First-principles data

Formula	Case	Functional	Remark	Areal density of contacts from the film's Hf to the electrode's Ti [per nm²]	Shortest length of contacts from the film's Hf to the electrode's Ti [Å]	Mean length of contacts from the film's Hf to the electrode's Ti [Å]	Areal density of contacts from the film's Zr to the electrode's Ti [per nm²]	Shortest length of contacts from the film's Zr to the electrode's Ti [Å]	Mean length of contacts from the film's Zr to the electrode's Ti [Å]
ferroelectric Pca2_1 Hf$_{0.5}$Zr$_{0.5}$O$_2$(001) film sandwiched between N-terminated TiN(111) electrodes under short-circuit conditions	8 cation planes thick, ordered alloy, rock-salt TiN strained to fit the film, abrupt single-domain model, polarization counted from cubic fluorite, with 1/2 O removed for each outermost cation at its top interface, polarized away from the top interface, at the interface that the polarization points away from	r2SCAN+rVV10	not checked against measurements	12.6	3.18	3.53	12.6	3.18	3.51